| compound | symmetry | system | functional | result | lab value |
|---|---|---|---|---|---|
| HfFeAs | P-62m, hexagonal | lattice fixed to that of NbFeAs | PET-OMat-S (machine-learned potential) | elastic constant C44 111.9 GPa; Poisson's ratio (Hill average) 0.312; longitudinal speed of sound in a polycrystal 5.212 km/s; transverse speed of sound in a polycrystal 2.724 km/s; elastic Debye temperature 373.6 K | - |
| Ni2GeO4 | Fd-3m | - | DFT-r2SCAN | shear modulus (Hill average) 89.00 GPa; Young's modulus (Hill average) 234.0 GPa; elastic constant C11 319.9 GPa; elastic constant C12 156.1 GPa; elastic constant C44 94.08 GPa; largest spin moment on one atom 1.677 μB | ordered moment = 2.2 μB (cubic, for Ni, 4.2 K) |